Relaxed structures from a DFT study of interstitial H near the interface of Si3N4 on the polar faces of GaN

They can include metastable forms and reference structures, such as a clean host or a free molecule. Learned potentials proposed many of the starting structures, and made any amorphous part.

A periodic cell (Ga75H22N146Si50, charge -1), relaxed in r2SCAN:
293
Lattice="11.4786 0 0 -0.4415 11.4701 0 -0.2932 -0.2245 23.9293" pbc="T T T"
H 7.197 10.317 0.022
N 10.26 1.041 0.277
N 0.04 6.596 0.542
N 9.138 4.497 0.643
N 3.876 2.709 0.844
N 0.84 3.572 0.81
N 6.125 4.989 0.768
N 2.178 8.854 0.845
N 10.572 9.58 0.798
N 4.325 11.104 0.792
N 1.692 0.446 0.889
N 7.088 1.997 0.861
N 3.071 5.783 0.873
N 8.302 7.388 0.936
N 5.271 8.086 0.907
N 7.416 10.411 1.004
Ga 0.346 1.692 1.349
Ga 9.255 10.933 1.256
Ga 8.849 2.551 1.352
Ga 5.736 3.172 1.429
Ga 10.914 4.741 1.44
Ga 4.756 6.27 1.423
Ga 1.774 7.015 1.363
Ga 10.155 7.795 1.35
Ga 0.85 10.188 1.396
Ga 6.568 0.307 1.469
Ga 3.38 0.908 1.474
Ga 2.61 4.084 1.461
Ga 7.833 5.596 1.457
Ga 3.923 9.348 1.5
Ga 7.001 8.634 1.57
H 10.373 2.832 1.87
N 10.104 7.837 3.32
N 9.22 10.94 3.273
N 6.521 0.19 3.424
N 3.478 0.943 3.428
N 0.366 1.709 3.377
N 8.701 2.49 3.444
N 5.633 3.261 3.392
N 2.56 3.997 3.412
N 10.953 4.823 3.371
N 7.867 5.551 3.386
N 4.812 6.316 3.398
N 1.687 7.078 3.357
N 3.905 9.357 3.422
N 0.817 10.11 3.376
N 7.001 8.617 3.476
Ga 1.682 0.438 3.996
Ga 10.074 1.244 4
Ga 6.962 1.987 4.029
Ga 3.885 2.734 4.038
Ga 0.79 3.489 3.999
Ga 9.19 4.255 4.016
Ga 6.099 5.026 4.029
Ga 3.018 5.798 3.982
Ga -0.058 6.588 4.018
Ga 8.35 7.332 4.019
Ga 2.116 8.848 4.023
Ga 10.524 9.647 3.963
Ga 7.463 10.436 4.005
Ga 5.228 8.082 4.063
Ga 4.339 11.147 4.067
N 10.521 9.642 5.937
N 1.687 0.446 5.981
N 10.087 1.213 5.982
N 6.972 1.975 5.997
N 3.889 2.739 5.996
N 0.801 3.504 5.967
N 9.205 4.28 5.973
N 6.108 5.027 5.977
N 3.016 5.798 5.955
N -0.071 6.577 5.974
N 8.337 7.341 5.966
N 5.222 8.091 6.001
N 2.125 8.865 5.978
N 7.45 10.413 5.967
N 4.335 11.149 6.016
Ga 6.548 0.194 6.621
Ga 3.44 0.958 6.63
Ga 0.374 1.722 6.626
Ga 8.75 2.485 6.587
Ga 5.653 3.244 6.618
Ga 2.564 4.018 6.606
Ga 10.974 4.783 6.599
Ga 7.875 5.553 6.578
Ga 4.777 6.295 6.602
Ga 1.706 7.077 6.595
Ga 10.099 7.874 6.599
Ga 7.001 8.623 6.577
Ga 3.886 9.363 6.617
Ga 0.802 10.143 6.62
Ga 9.213 10.905 6.617
N 7.872 5.564 8.517
N 1.713 7.083 8.542
N 6.992 8.623 8.526
N 6.541 0.183 8.584
N 3.442 0.962 8.591
N 0.386 1.722 8.609
N 8.752 2.491 8.551
N 5.656 3.237 8.569
N 2.571 4.015 8.57
N 10.989 4.786 8.557
N 4.782 6.285 8.554
N 10.105 7.9 8.556
N 3.886 9.351 8.561
N 0.812 10.142 8.6
N 9.21 10.902 8.583
Ga 9.199 4.296 9.13
Ga -0.058 6.596 9.14
Ga 8.331 7.352 9.124
Ga 5.23 8.079 9.142
Ga 10.082 1.223 9.197
Ga 6.987 1.974 9.192
Ga 3.888 2.746 9.227
Ga 0.828 3.508 9.247
Ga 6.122 5.017 9.167
Ga 3.008 5.796 9.202
Ga 2.129 8.853 9.225
Ga 7.441 10.39 9.196
Ga 4.311 11.135 9.186
Ga 1.702 0.437 9.288
Ga 10.542 9.674 9.287
N 8.344 7.374 11.041
N 10.061 1.238 11.141
N 9.195 4.338 11.057
N 6.139 4.982 11.118
N 3.003 5.798 11.149
N -0.061 6.632 11.062
N 5.245 8.043 11.081
N 4.273 11.088 11.123
N 6.99 1.956 11.164
N 3.891 2.752 11.183
N 0.825 3.523 11.248
N 2.144 8.827 11.183
N 7.429 10.389 11.165
N 1.716 0.424 11.276
N 10.554 9.739 11.323
Ga 6.475 0.15 11.717
Ga 8.771 2.561 11.697
Ga 10.958 4.864 11.653
Ga 7.869 5.62 11.719
Ga 4.794 6.249 11.708
Ga 10.091 7.894 11.733
Ga 6.997 8.583 11.706
Ga 5.665 3.214 11.778
Ga 1.673 7.046 11.818
Ga 3.93 9.277 11.753
Ga 3.488 0.96 11.872
Ga 0.347 1.707 11.858
Ga 2.601 4.049 11.928
Ga 9.127 10.995 11.871
Ga 0.928 10.099 12.012
H 0.2 1.516 13.395
N 6.104 -0.015 13.549
H 3.774 1.117 13.453
N 8.944 2.947 13.55
N 10.793 5.195 13.586
N 8.082 5.771 13.636
N 5.013 6.098 13.603
N 9.998 7.814 13.631
N 6.985 8.276 13.595
N 1.403 7.119 13.741
N 4.062 8.673 13.745
N 2.954 4.271 13.8
N 9.027 -0.015 13.933
N 5.581 3.128 13.867
H -0.014 4.531 14.002
N 1.575 9.806 13.956
H 6.554 3.376 14.086
Si 9.15 4.567 14.082
H 4.265 9.611 14.126
Si 8.403 7.414 14.15
Si 5.498 7.604 14.196
Si -0.217 6.831 14.265
H 0.452 2.654 14.445
Si 4.56 4.643 14.355
Si 2.387 8.326 14.482
H 9.328 10.96 14.482
Si 5.597 1.319 14.573
Si 6.962 11.165 14.618
Si 8.837 1.707 14.707
N 0.556 3.393 15.147
Si 0.903 10.591 15.247
N 7.258 1.365 15.275
Si 2.179 3.898 15.267
N 1.529 0.798 15.494
N 9.204 4.319 15.748
N 10.678 10.637 15.664
N 3.373 2.729 15.843
N 4.659 0.447 15.901
N 10.103 1.828 15.897
N 5.697 7.641 15.905
N 8.472 7.852 15.855
N 6.592 10.164 15.926
N -0.383 6.781 16.012
N 4.715 4.824 16.084
Si 10.617 3.451 16.169
N 2.807 8.032 16.169
Si -0.096 0.797 16.27
Si 3.025 1.167 16.275
H 9.05 5.109 16.361
N 1.958 5.247 16.395
Si 7.042 8.579 16.443
Si 9.811 7.578 16.896
Si 4.378 7.918 16.901
N 1.296 10.022 16.889
Si 5.276 10.856 16.921
Si 4.544 3.333 16.976
H 6.43 2.051 17.061
Si 3.453 5.385 17.201
Si 0.505 5.744 17.152
Si -0.358 10.193 17.289
N 4.25 9.568 17.526
N 11.078 4.203 17.604
Si 2.513 9.159 17.603
N 5.701 2.352 17.714
H 6.817 6.046 17.835
N 2.599 1.343 17.92
N 10.313 8.909 17.928
N -0.136 0.313 17.986
N 9.402 6.427 18.084
N 4.07 6.689 18.097
N 6.854 0.112 18.169
N 3.502 3.991 18.19
N 7.087 8.758 18.151
H 2.061 0.6 18.34
H 8.731 2.136 18.636
N 0.611 6.74 18.584
Si 7.931 5.989 18.795
Si 2.682 2.72 18.932
Si 7.375 10.353 18.88
Si 10.059 3.88 19.041
N 9.64 2.2 19.086
Si 5.911 1.267 19.152
N 8.354 4.419 19.325
N 2.113 8.841 19.333
Si 10.367 0.685 19.403
Si 10.573 6.504 19.372
N 8.987 10.666 19.474
Si 10.117 9.294 19.634
Si 6.506 8.117 19.721
Si 4.28 6.266 19.824
Si 1.608 7.26 19.945
N 4.984 -0.078 19.951
N 1.311 3.022 19.95
N 3.833 2.284 20.106
N 10.931 4.964 20.062
N 5.428 4.892 20.155
N 7.507 6.857 20.246
N 2.571 5.852 20.263
N 9.905 7.77 20.305
N 4.897 7.912 20.27
N 6.641 9.744 20.314
N 6.409 2.465 20.366
Si 7.118 4.035 20.433
N 2.155 0.311 20.498
Si 1.126 4.643 20.606
N -0.022 9.887 20.587
Si 1.723 10.057 20.583
Si 3.785 0.728 20.798
Si 4.902 3.36 20.756
Si 4.784 9.726 20.808
Si 1.137 1.59 21.04
N 10.999 0.938 21.088
H -0.381 10.712 21.089
Si 8.709 7.375 21.47
H 0.166 8.22 21.517
N 0.71 7.359 21.555
N 3.141 9.871 21.678
Si 7.266 10.103 21.912
N 8.344 0.296 22.049
H 7.53 0.888 22.234
N 7.362 4.308 22.157
N 0.781 4.821 22.305
N 9.558 6.032 22.339
N 8.219 8.757 22.308
N 4.523 3.63 22.411
N 5.532 10.135 22.403
N 4.095 0.933 22.471
Si 9.813 1.21 22.49
N 1.693 2.289 22.518
N 10.127 3.019 22.537
H 5.49 6.114 22.562
Si -0.156 6.225 22.661
Si 8.969 4.403 22.832
Si 5.791 4.719 22.948
Si 0.394 3.342 23.035
Si 4.062 10.824 22.971
Si 3.438 2.396 23.053
H 10.227 9.358 23.705
H 5.017 7.914 23.817
H 1.938 8.63 23.752
H 7.959 7.313 23.854

A periodic cell (Ga75H22N146Si50, charge -1), relaxed in r2SCAN:
293
Lattice="11.4786 0 0 -0.4415 11.4701 0 -0.2932 -0.2245 23.9293" pbc="T T T"
N 10.15 1.202 0.44
N 0.018 6.646 0.548
N 10.662 9.663 0.642
N 9.185 4.373 0.693
N 6.977 1.998 0.815
N 3.831 2.725 0.846
N 0.753 3.572 0.845
N 6.104 4.972 0.775
N 8.254 7.227 0.838
N 2.21 8.858 0.843
N 4.285 11.107 0.788
N 1.696 0.457 0.853
N 3.058 5.792 0.883
N 5.317 8.094 0.926
N 7.317 10.482 0.922
Ga 8.745 2.469 1.253
Ga 10.009 7.958 1.338
Ga 9.199 10.82 1.292
Ga 0.377 1.669 1.358
Ga 5.674 3.187 1.428
Ga 10.943 4.906 1.418
Ga 4.759 6.294 1.42
Ga 1.766 7.042 1.365
Ga 0.879 10.191 1.368
Ga 6.5 0.316 1.472
Ga 3.37 0.917 1.471
Ga 2.574 4.1 1.468
Ga 7.83 5.506 1.471
Ga 7.142 8.656 1.544
Ga 3.961 9.336 1.502
H 8.841 9.149 2.016
N 0.357 1.749 3.342
N 8.793 2.516 3.28
N 10.972 4.828 3.345
N 10.14 7.813 3.343
N 9.226 10.986 3.32
N 6.529 0.209 3.423
N 3.473 0.954 3.422
N 5.649 3.267 3.39
N 2.571 4.007 3.415
N 7.873 5.549 3.393
N 4.815 6.32 3.397
N 1.702 7.09 3.361
N 3.907 9.373 3.425
N 0.809 10.125 3.354
N 6.985 8.613 3.48
Ga 1.673 0.45 3.981
Ga 10.092 1.255 3.998
Ga 7.015 2.006 3.968
Ga 3.897 2.74 4.038
Ga 0.803 3.511 3.994
Ga 9.214 4.275 3.984
Ga 6.102 5.039 4.029
Ga 3.029 5.812 3.981
Ga -0.038 6.592 4.024
Ga 8.359 7.351 4.005
Ga 2.117 8.867 4.015
Ga 10.513 9.644 3.955
Ga 7.467 10.427 3.993
Ga 5.231 8.09 4.056
Ga 4.343 11.161 4.065
N 7.008 1.995 5.945
N 9.217 4.28 5.944
N 10.528 9.652 5.936
N 1.686 0.461 5.965
N 10.095 1.236 5.975
N 3.901 2.748 5.992
N 0.811 3.513 5.96
N 6.115 5.037 5.975
N 3.023 5.808 5.956
N -0.058 6.579 5.982
N 8.344 7.348 5.962
N 5.222 8.1 6.003
N 2.128 8.88 5.974
N 7.454 10.421 5.963
N 4.341 11.165 6.013
Ga 6.562 0.212 6.597
Ga 3.442 0.969 6.623
Ga 0.381 1.736 6.626
Ga 8.764 2.5 6.592
Ga 5.673 3.249 6.597
Ga 2.575 4.03 6.602
Ga 10.982 4.79 6.596
Ga 7.887 5.561 6.564
Ga 4.784 6.306 6.602
Ga 1.715 7.09 6.596
Ga 10.105 7.881 6.592
Ga 7.004 8.63 6.568
Ga 3.892 9.374 6.612
Ga 0.804 10.154 6.615
Ga 9.217 10.917 6.602
N 7.88 5.57 8.508
N 1.719 7.094 8.544
N 6.996 8.632 8.523
N 6.547 0.199 8.567
N 3.444 0.972 8.585
N 0.391 1.732 8.607
N 8.758 2.502 8.55
N 5.666 3.241 8.553
N 2.576 4.024 8.567
N 10.992 4.792 8.554
N 4.788 6.293 8.555
N 10.11 7.908 8.553
N 3.89 9.362 8.558
N 0.816 10.154 8.597
N 9.215 10.914 8.574
Ga 9.204 4.306 9.132
Ga -0.054 6.606 9.138
Ga 8.335 7.36 9.119
Ga 5.235 8.088 9.139
Ga 10.086 1.231 9.195
Ga 6.992 1.983 9.191
Ga 3.896 2.755 9.219
Ga 0.833 3.518 9.246
Ga 6.129 5.023 9.158
Ga 3.013 5.805 9.202
Ga 2.133 8.865 9.224
Ga 7.444 10.401 9.185
Ga 4.318 11.146 9.176
Ga 1.706 0.446 9.286
Ga 10.545 9.683 9.28
N 8.344 7.381 11.039
N 10.063 1.246 11.14
N 9.197 4.345 11.059
N 6.141 4.989 11.114
N -0.06 6.639 11.062
N 5.245 8.051 11.08
N 4.276 11.098 11.116
N 6.992 1.964 11.164
N 3.895 2.762 11.178
N 0.827 3.531 11.248
N 3.004 5.806 11.151
N 2.144 8.837 11.185
N 7.429 10.397 11.159
N 1.718 0.432 11.276
N 10.554 9.746 11.322
Ga 6.476 0.157 11.717
Ga 8.773 2.568 11.7
Ga 10.96 4.872 11.655
Ga 7.871 5.628 11.718
Ga 4.796 6.256 11.707
Ga 10.091 7.901 11.734
Ga 6.998 8.59 11.704
Ga 5.668 3.223 11.778
Ga 1.674 7.055 11.819
Ga 3.931 9.286 11.751
Ga 3.492 0.969 11.865
Ga 0.349 1.715 11.858
Ga 2.602 4.057 11.927
Ga 9.127 11.002 11.867
Ga 0.927 10.108 12.014
H 0.203 1.522 13.395
N 6.1 -0.013 13.549
H 3.782 1.127 13.45
N 8.944 2.951 13.554
N 10.791 5.202 13.59
N 8.079 5.777 13.637
N 5.01 6.103 13.605
N 9.994 7.821 13.633
N 6.981 8.282 13.596
N 1.399 7.126 13.744
N 4.056 8.68 13.747
N 2.948 4.275 13.802
N 9.022 -0.008 13.938
N 5.575 3.135 13.868
H -0.017 4.536 14.007
N 1.565 9.814 13.965
H 6.547 3.381 14.093
Si 9.147 4.573 14.085
H 4.261 9.618 14.128
Si 8.398 7.42 14.154
Si 5.493 7.61 14.198
Si -0.221 6.837 14.27
Si 4.553 4.648 14.358
H 0.443 2.656 14.453
Si 2.381 8.334 14.486
H 9.32 10.964 14.485
Si 5.586 1.321 14.572
Si 6.955 11.17 14.622
Si 8.83 1.711 14.713
N 0.547 3.396 15.153
N 7.248 1.37 15.276
Si 2.17 3.902 15.27
Si 0.889 10.592 15.259
N 1.514 0.8 15.508
N 10.664 10.638 15.684
N 3.362 2.732 15.848
N 9.2 4.325 15.751
N 4.649 0.45 15.905
N 10.092 1.831 15.91
N 5.69 7.646 15.909
N 8.465 7.856 15.861
N 6.586 10.169 15.931
N -0.391 6.785 16.018
N 4.704 4.827 16.089
Si 10.609 3.455 16.176
N 2.801 8.037 16.173
Si -0.11 0.798 16.289
Si 3.014 1.17 16.282
H 9.042 5.113 16.366
N 1.948 5.251 16.398
Si 7.035 8.584 16.45
Si 9.801 7.579 16.905
Si 4.372 7.922 16.906
N 1.284 10.022 16.9
Si 5.267 10.86 16.926
Si 4.532 3.335 16.982
H 6.418 2.055 17.067
Si 3.443 5.389 17.206
Si 0.497 5.747 17.159
Si -0.369 10.193 17.307
N 4.243 9.572 17.533
N 11.071 4.202 17.615
Si 2.505 9.16 17.611
N 5.689 2.355 17.719
H 6.813 6.036 17.838
N 2.584 1.347 17.928
N 10.298 8.909 17.945
N -0.149 0.311 18.009
N 9.395 6.425 18.092
N 4.061 6.692 18.104
N 6.847 0.117 18.178
N 3.488 3.994 18.197
N 7.081 8.763 18.16
H 2.045 0.605 18.346
N 0.604 6.742 18.591
H 8.724 2.133 18.689
Si 7.924 5.982 18.802
Si 2.667 2.724 18.941
Si 7.365 10.357 18.891
N 9.642 2.198 19.12
Si 10.059 3.878 19.058
Si 5.901 1.272 19.158
N 8.352 4.417 19.343
N 2.102 8.844 19.341
Si 10.359 0.679 19.432
Si 10.567 6.503 19.379
N 8.975 10.665 19.502
Si 6.501 8.121 19.733
Si 10.103 9.288 19.652
Si 4.275 6.271 19.833
N 4.968 -0.072 19.95
N 1.297 3.021 19.97
Si 1.6 7.261 19.954
N 3.82 2.289 20.111
N 10.93 4.967 20.074
N 5.424 4.895 20.165
N 2.564 5.854 20.275
N 7.497 6.853 20.251
N 9.898 7.762 20.319
N 4.891 7.917 20.277
N 6.634 9.751 20.325
N 6.398 2.469 20.372
N 2.136 0.317 20.509
Si 7.114 4.033 20.451
Si 1.12 4.646 20.626
N -0.034 9.885 20.599
Si 1.711 10.06 20.59
Si 3.769 0.734 20.802
Si 4.892 3.363 20.761
Si 4.774 9.735 20.809
N 10.986 0.926 21.141
Si 1.123 1.593 21.064
H -0.393 10.704 21.111
Si 8.698 7.364 21.481
H 0.162 8.223 21.528
N 0.702 7.36 21.565
N 3.128 9.877 21.679
Si 7.262 10.091 21.932
N 8.356 0.29 22.124
N 7.357 4.295 22.185
N 0.771 4.825 22.328
N 8.204 8.743 22.309
N 4.505 3.634 22.413
N 9.549 6.009 22.352
N 5.515 10.151 22.398
H 7.554 0.83 22.469
N 4.071 0.94 22.474
Si 9.796 1.247 22.526
N 1.67 2.299 22.542
N 10.12 3.027 22.516
H 5.488 6.109 22.57
Si -0.166 6.235 22.677
Si 8.967 4.385 22.851
Si 5.777 4.714 22.961
Si 4.038 10.83 22.973
Si 3.42 2.404 23.058
Si 0.372 3.349 23.055
H 10.386 9.452 23.552
H 7.874 7.082 23.759
H 5.057 7.922 23.835
H 1.971 8.626 23.751
H 6.701 10.208 23.895

A periodic cell (Ga75H22N146Si50, charge -1), relaxed in r2SCAN:
293
Lattice="11.4786 0 0 -0.4415 11.4701 0 -0.2932 -0.2245 23.9293" pbc="T T T"
H 7.169 10.408 0.049
N 10.207 1.229 0.441
N 0.033 6.642 0.541
N 7.1 1.994 0.686
N 9.201 4.434 0.687
N 4.273 10.997 0.726
N 3.784 2.783 0.795
N 0.755 3.579 0.834
N 6.13 4.952 0.781
N 2.148 8.856 0.848
N 10.546 9.659 0.797
N 1.761 0.458 0.893
N 3.055 5.808 0.877
N 8.304 7.37 0.935
N 5.277 8.055 0.905
N 7.384 10.451 1.036
Ga 8.782 2.518 1.234
Ga 10.136 7.858 1.346
Ga 9.213 10.988 1.315
Ga 0.448 1.68 1.363
Ga 5.693 3.06 1.422
Ga 10.955 4.891 1.421
Ga 4.766 6.241 1.421
Ga 1.778 7.044 1.378
Ga 0.861 10.217 1.4
Ga 6.457 0.378 1.486
Ga 3.488 0.932 1.5
Ga 2.576 4.112 1.451
Ga 7.836 5.564 1.458
Ga 3.916 9.309 1.486
Ga 6.998 8.649 1.553
H 5.178 1.413 2.031
N 0.355 1.751 3.347
N 8.806 2.514 3.272
N 10.978 4.842 3.344
N 10.115 7.853 3.313
N 9.236 10.941 3.304
N 5.679 3.291 3.406
N 2.579 4.011 3.407
N 7.888 5.559 3.384
N 4.823 6.326 3.397
N 1.699 7.099 3.367
N 3.92 9.374 3.415
N 0.819 10.127 3.378
N 6.581 0.184 3.469
N 3.438 0.944 3.485
N 7.015 8.616 3.467
Ga 1.669 0.455 4.008
Ga 10.094 1.245 3.99
Ga 7.02 2.002 3.974
Ga 3.917 2.738 4.027
Ga 0.815 3.515 3.996
Ga 9.218 4.273 3.979
Ga 6.116 5.045 4.028
Ga 3.034 5.812 3.981
Ga -0.045 6.61 4.019
Ga 8.36 7.34 4.011
Ga 2.134 8.875 4.025
Ga 10.539 9.651 3.976
Ga 7.481 10.424 4.022
Ga 5.239 8.095 4.054
Ga 4.361 11.176 4.06
N 9.224 4.281 5.939
N 10.537 9.65 5.944
N 1.681 0.461 5.99
N 10.098 1.229 5.965
N 7.018 1.997 5.954
N 3.91 2.754 5.992
N 0.817 3.517 5.96
N 6.126 5.046 5.979
N 3.029 5.812 5.954
N -0.059 6.589 5.97
N 8.353 7.348 5.961
N 5.236 8.103 5.997
N 2.139 8.883 5.98
N 7.472 10.411 5.984
N 4.352 11.164 6.017
Ga 6.572 0.211 6.596
Ga 3.451 0.972 6.615
Ga 0.382 1.739 6.63
Ga 8.772 2.499 6.59
Ga 5.681 3.254 6.593
Ga 2.585 4.03 6.6
Ga 10.988 4.794 6.59
Ga 7.895 5.56 6.566
Ga 4.791 6.309 6.599
Ga 1.721 7.092 6.592
Ga 10.109 7.884 6.602
Ga 7.014 8.626 6.58
Ga 3.904 9.378 6.614
Ga 0.814 10.154 6.627
Ga 9.228 10.916 6.616
N 8.768 2.503 8.548
N 10.999 4.796 8.548
N 7.889 5.571 8.508
N 1.724 7.094 8.539
N 7.004 8.629 8.529
N 6.557 0.199 8.568
N 3.452 0.973 8.581
N 0.394 1.736 8.609
N 5.674 3.244 8.552
N 2.583 4.025 8.565
N 4.794 6.295 8.552
N 10.116 7.91 8.557
N 3.899 9.361 8.559
N 0.824 10.152 8.604
N 9.225 10.915 8.582
Ga 9.213 4.306 9.13
Ga -0.047 6.606 9.138
Ga 8.342 7.359 9.123
Ga 5.241 8.088 9.141
Ga 10.094 1.233 9.201
Ga 7 1.984 9.186
Ga 3.904 2.756 9.214
Ga 0.84 3.521 9.243
Ga 6.136 5.024 9.155
Ga 3.02 5.806 9.198
Ga 2.142 8.864 9.223
Ga 7.452 10.402 9.186
Ga 4.325 11.148 9.171
Ga 1.715 0.449 9.284
Ga 10.554 9.684 9.288
N 8.352 7.381 11.04
N 10.07 1.247 11.143
N 9.205 4.345 11.056
N 6.149 4.99 11.11
N 3.011 5.807 11.146
N -0.053 6.639 11.06
N 5.252 8.052 11.08
N 4.283 11.099 11.112
N 6.999 1.965 11.159
N 3.902 2.763 11.174
N 0.833 3.532 11.244
N 2.152 8.836 11.183
N 7.437 10.397 11.159
N 1.726 0.434 11.273
N 10.562 9.747 11.324
Ga 6.483 0.158 11.711
Ga 8.779 2.568 11.698
Ga 10.966 4.872 11.654
Ga 7.877 5.627 11.716
Ga 4.803 6.256 11.703
Ga 10.099 7.902 11.733
Ga 7.005 8.591 11.703
Ga 3.939 9.288 11.749
Ga 5.675 3.223 11.772
Ga 1.681 7.055 11.816
Ga 3.5 0.97 11.861
Ga 0.357 1.716 11.856
Ga 2.609 4.057 11.922
Ga 9.133 11.003 11.869
Ga 0.936 10.108 12.01
H 3.794 1.13 13.447
H 0.212 1.524 13.393
N 6.106 -0.014 13.542
N 8.948 2.951 13.55
N 10.797 5.201 13.587
N 8.085 5.776 13.634
N 5.016 6.101 13.599
N 10.002 7.82 13.631
N 6.988 8.281 13.592
N 1.405 7.125 13.739
N 4.064 8.68 13.742
N 2.953 4.275 13.796
N 9.028 -0.009 13.933
N 5.582 3.134 13.861
H -0.012 4.535 14.005
N 1.573 9.813 13.957
H 6.553 3.38 14.087
Si 9.153 4.572 14.082
Si 8.405 7.419 14.149
H 4.268 9.616 14.125
Si 5.5 7.608 14.192
Si -0.214 6.836 14.265
H 0.448 2.655 14.448
Si 4.56 4.647 14.352
Si 2.388 8.334 14.479
H 9.326 10.964 14.482
Si 5.589 1.319 14.564
Si 6.96 11.169 14.615
Si 8.834 1.711 14.707
N 0.552 3.395 15.148
Si 0.896 10.593 15.248
N 7.253 1.369 15.269
Si 2.176 3.901 15.263
N 1.52 0.8 15.496
N 9.205 4.324 15.748
N 10.671 10.638 15.673
N 3.369 2.73 15.838
N 4.654 0.447 15.896
N 10.098 1.831 15.903
N 5.697 7.642 15.903
N 8.472 7.855 15.854
N 6.591 10.167 15.922
N -0.385 6.784 16.013
N 4.711 4.825 16.081
Si 10.615 3.453 16.171
N 2.807 8.034 16.164
Si -0.103 0.798 16.277
Si 3.02 1.169 16.272
H 9.049 5.113 16.362
N 1.954 5.249 16.391
Si 7.041 8.582 16.44
Si 9.808 7.578 16.898
Si 4.378 7.919 16.899
N 1.291 10.023 16.888
Si 5.273 10.858 16.917
Si 4.54 3.333 16.973
H 6.425 2.052 17.054
Si 3.449 5.385 17.198
Si 0.502 5.744 17.152
Si -0.361 10.192 17.296
N 4.249 9.569 17.523
N 11.076 4.202 17.609
Si 2.511 9.158 17.596
N 5.697 2.352 17.707
H 6.819 6.035 17.829
N 2.59 1.346 17.916
N 10.305 8.909 17.936
N -0.143 0.311 17.997
N 9.4 6.426 18.085
N 4.065 6.689 18.094
N 7.09 8.761 18.148
N 6.856 0.114 18.166
N 3.496 3.991 18.187
H 2.059 0.601 18.339
N 0.606 6.738 18.584
H 8.726 2.137 18.675
Si 7.929 5.981 18.793
Si 2.676 2.721 18.931
Si 7.374 10.354 18.878
Si 10.063 3.878 19.05
Si 5.912 1.271 19.148
N 9.645 2.199 19.105
N 8.359 4.418 19.335
N 2.103 8.839 19.319
Si 10.362 0.679 19.416
Si 10.569 6.503 19.373
N 8.981 10.666 19.494
Si 10.11 9.289 19.641
Si 6.51 8.118 19.719
Si 4.286 6.267 19.821
N 4.979 -0.07 19.937
Si 1.609 7.259 19.938
N 1.301 3.022 19.952
N 3.825 2.287 20.104
N 5.433 4.894 20.147
N 10.932 4.968 20.071
N 7.503 6.851 20.242
N 2.57 5.852 20.265
N 9.899 7.764 20.313
N 4.9 7.915 20.259
N 6.651 9.746 20.313
N 6.408 2.47 20.356
Si 7.12 4.034 20.443
N 2.141 0.316 20.489
Si 1.128 4.644 20.613
N -0.026 9.883 20.585
Si 1.72 10.06 20.564
Si 4.901 3.361 20.746
Si 3.777 0.729 20.796
Si 4.785 9.733 20.79
Si 1.122 1.59 21.041
N 10.984 0.928 21.122
H -0.384 10.699 21.1
Si 8.697 7.361 21.473
H 0.169 8.226 21.514
N 0.708 7.361 21.553
N 3.136 9.869 21.638
Si 7.254 10.082 21.928
N 8.37 0.267 22.171
N 7.365 4.301 22.174
N 0.775 4.824 22.32
N 8.201 8.731 22.319
N 4.514 3.626 22.393
N 9.553 6.021 22.355
N 5.523 10.136 22.383
N 4.066 0.926 22.47
Si 9.808 1.247 22.513
N 1.654 2.29 22.519
N 10.117 3.028 22.516
H 7.597 0.788 22.615
H 5.49 6.089 22.571
Si -0.158 6.236 22.653
Si 8.97 4.393 22.841
Si 4.033 10.797 22.949
Si 3.408 2.404 23.035
Si 0.373 3.345 23.043
Si 5.783 4.694 22.968
H 10.192 9.422 23.705
H 5.018 7.888 23.815
H 1.915 8.636 23.756
H 7.954 7.298 23.853
